Formula; Space group; Theory; Density of states within about 0.4 eV of the Fermi level [states/eV per atom]
Mo3PtS4Te4; No. 10; v2-sregTM; 0.424
LaGaBi2; No. 191; GGA-PBEsol; 0.311